1T-HfSe2 in P-3m1 by r2SCAN+rVV10 -> volume 25 Å3/atom
RuSi2 in #225 by r2SCAN -> volume 15 Å3/atom